DFT results

According to r2SCAN meta-GGA, antiperovskite Sc3InN (space group Pm-3m) (+2.4% biaxial strain in the (111) plane, other dimensions held) has a density of states within about 0.2 eV of the Fermi level of 0.512 states/eV per atom, an energy relative to the unstrained cell of 16.66 meV/atom and a mean in-plane stress, positive in tension of 6.112 GPa.